First-principles data

Yb4OF6 in P4_2/nmc, #137; r2SCAN meta-GGA; shear modulus of elasticity 41 GPa; Young's modulus (Y) 106 GPa
ordered Hg0.25Zn0.75Te in I-42m, #121; r2SCAN+rVV10; shear modulus of elasticity 22 GPa; Young's modulus (Y) 57 GPa